Simulation summary

Crystal; Symmetry; Functional; Remark; Spin polarization near EF [%]; Highest spin moment of any atom [Bohr magnetons]
CoPt3Al2; P4mm; LDA (VWN); doubtful; -27.91; 0.424